We ran r2SCAN+rVV10 on the etch step (*Si)2(*SiF)SiF + HCl(g) → (*Si)2SiClF + *SiHF (HCl breaking the Si-Si dimer bond) on Si(100)-(2×1):F with one F per dimer atom (1.18 nm² cell) (remark: not checked against measurements) and found that its initial-state adsorption energy E_ad (negative for binding) is -0.23 eV and its reaction energy from separated reactants to product is -1.24 eV.
We ran RPBE//r2SCAN+rVV10 on the etch step (*O)2Si(OH)2 + H2O(g) → (*O)Si(OH)3 + *OH (H2O breaking the Si-O back bond) on α-quartz SiO₂(0001) with 9.7 geminal OH groups per nm² (1.44 nm² cell) (remark: not checked against measurements) and found that its binding energy of the reactant on the surface before reaction (negative if bound) is -0.22 eV, its reaction energy from the separated reactants to the product is 0.65 eV and its ΔE_rxn (separated reactants → product, most favourable site found) is 0.50 eV.